First-principles data

At the rev-vdW-DF2 level, copper-site tin (Sn(Cu)) in copper(II) aluminate (I4₁/amd) (site fraction 1/4) (remark: doubtful: it includes the strain energy of another functional's geometry) shows a substitution energy of -2.18 eV.
At the DFT-HSE06 level, mercury-site cadmium (Cd(Hg)) (site 3 of 5) in Hg₅ZnTe₆ (P3m1) (site fraction 1/15) (remark: doubtful: it includes the strain energy of another functional's geometry) shows a substitution energy of -0.64 eV.
According to MS-B86bl, rhodium-site gold (Au(Rh)) in Nb₆MnRh (Pm3̄) (site fraction 1/4) (remark: doubtful: it includes the strain energy of another functional's geometry) has a substitution energy of 0.41 eV.
According to MACE-MPA-0 (machine-learned potential), sulfur-site arsenic (As(S)) in AuGaS₂ (R3̄m) (site fraction 1/14) has a substitution energy of 1.26 eV.